Calculations on LiMn₃N in Pm3̄m, No. 221 with DFT-r2SCAN yield a net magnetization of 0.00 Bohr magnetons per atom.
With r2SCAN+rVV10, an upper bound, we obtain for Al₄CrO₅(OH)₅ in Pnma, No. 62 a polar well depth of 0.0 meV atom⁻¹ and a barrier height ΔE for switching the polarization from +P to −P of 0.0 meV atom⁻¹.
Calculations on Ti9In3H2 in R3m with DFT-r2SCAN yield a density of 5.95 g/cm³, an E_coh of 4.11 eV atom⁻¹ and a DOS at EF of 0.726 per eV per atom.
With r2SCAN+rVV10, we obtain for NiPtTe₂ in R3m, No. 160 an atomic volume of 22.4 Å^3/atom.